| Formula | Symmetry | Method | Remark | Mean atomic volume [Å³ per atom] |
|---|---|---|---|---|
| ordered Sr3In0.5Al0.5 | I4/mmm | GGA-PBEsol | - | 41.3 |
| AgGa2AsTe2 | I-4m2 | GGA-PBEsol | doubtful: it relaxed to a cell whose proportions differ from the given one's by over 8% | 27.5 |